| compound | symmetry | case | method | remark | surface energy [J/m2] | measured |
|---|---|---|---|---|---|---|
| Pb2SnS3 | P21/m | (010) surface, 8.4 Å film | optB86b-vdW | doubtful: it includes the strain energy of another functional's geometry | 0.40 | - |
| CaF2-type NiSi₂(111) surface | - | film thickness 15.6 Å | PBEsol | - | 1.22 | - |
| TiSnSe4 | Imma | (110) surface, 7.8 Å film | PBE | doubtful: it includes the strain energy of another functional's geometry | 0.16 | - |
| TiAl intermetallic | #12 | (010) facet, film thickness 7.3 Å | r2SCAN | - | 2.03 | - |
| β-MoSi₂(0001) surface | #180 | film thickness 13.1 Å | PET-OMAD-S (machine-learned potential) | - | 1.88 | - |
| tantalum oxide (Ta₂O₅) | #59 | (010) facet, film thickness 13.0 Å | PBEsol | - | 0.77 | - |
| WC-type TaN(11-20) surface | - | film thickness 5.9 Å | PBEsol | - | 3.38 | - |
| GaAlO3 | R-3 | (10-11) surface, 8.1 Å film | MS2 | doubtful: it includes the strain energy of another functional's geometry | 2.20 | - |
| barium silver titanium selenide (BaAg₂TiSe₄) | #23 | (001) facet, film thickness 4.2 Å | PET-MAD-S 1.6 (machine-learned potential) | - | 0.33 | - |
| fluorite CdF2 | Fm-3m | (111) surface, 15.8 Å film | r2SCAN | - | 0.48 | - |
| wurtzite CuCl(10-10) surface | #186 | film thickness 6.6 Å | LDA+U | doubtful: it includes the strain energy of another functional's geometry | 0.24 | - |
| PtCuAl3 | P3m1 | (11-20) surface, 6.4 Å film | LDA | doubtful: it includes the strain energy of another functional's geometry | 1.61 | - |
| tungsten titanium oxide (WTiO₄) | #65 | (010) facet, film thickness 10.3 Å | optB88-vdW | - | 1.14 | - |
| ZrTiSi4 | Amm2 | (010) surface, 5.4 Å film | r2SCAN | - | 2.12 | - |
| ordered Ge₀.₅Si₀.₅O₂(010) surface | #65 | film thickness 6.2 Å | MACE-MPA-0 (machine-learned potential) | - | 0.81 | - |
| Ti2NCl | P-6m2 | (11-20) surface, 4.5 Å film | LDA | doubtful: it includes the strain energy of another functional's geometry | 1.56 | - |
| Cu₃Al₄ intermetallic | #12 | (100) facet, film thickness 13.1 Å | r2SCAN | - | 1.10 | - |
| orthorhombic PtSi(100) surface | #62 | film thickness 8.4 Å | PBEsol | - | 1.78 | - |
| ordered W₀.₅Mo₀.₅(100) surface | #65 | film thickness 7.8 Å | SevenNet-l3i5 (machine-learned potential) | - | 4.24 | - |
| Mn₃Sn intermetallic | #194 | (0001) facet, film thickness 8.5 Å | PBEsol | - | 1.88 | - |
| ordered In₀.₇₅Ga₀.₂₅P(010) surface | #8 | film thickness 4.1 Å | CHGNet 0.3.0 (machine-learned potential) | - | 0.21 | - |
| IrCoGeSi | P21 | (001) surface, 4.8 Å film | SevenNet-l3i5 (machine-learned potential) | - | 1.44 | - |
| polar orthorhombic ZrO₂(100) surface | - | film thickness 5.3 Å | LDA | doubtful: it includes the strain energy of another functional's geometry | 1.58 | ZrO2 (amorphous): mean surface energy = 0.7 J/m² (surface enthalpy, derived from calorimetric data) |
| potassium palladium chloride (K₂PdCl₆) | #225 | (111) facet, film thickness 17.2 Å | r2SCAN | doubtful: it includes the strain energy of another functional's geometry | 0.10 | - |
| LiPd2Sn | Fm-3m | (110) surface, 9.0 Å film | PBE | - | 0.84 | - |
| Ni3Sn-type LaAl3 | P63/mmc | (0001) surface, 9.2 Å film | r2SCAN+D3(BJ) | doubtful: it includes the strain energy of another functional's geometry | 1.40 | - |
| Al₄P₂AsSb(11-20) surface | #160 | film thickness 4.1 Å | PBEsol+D3(BJ) | doubtful: it includes the strain energy of another functional's geometry | 0.85 | - |
| rutile SnO₂(001) surface | #136 | film thickness 6.4 Å | MACE-MPA-0 (machine-learned potential) | - | 1.67 | - |
| Zn3O2S | Imm2 | (100) surface, 3.5 Å film | MACE-MPA-0 (machine-learned potential) | - | 0.42 | - |
| PdNi₄ intermetallic | #166 | (10-11) facet, film thickness 8.9 Å | r2SCAN | doubtful: it includes the strain energy of another functional's geometry | 2.01 | - |
| hafnium tantalum carbide (HfTa₄C₅) | #12 | (100) facet, film thickness 4.6 Å | r2SCAN | doubtful: it includes the strain energy of another functional's geometry | 3.95 | - |
| ZnTe | F-43m | (110) surface, 6.4 Å film | PBEsol | - | 0.35 | surface energy = 0.56 J/m² ((110) face, fracture energy, fracture experiments) |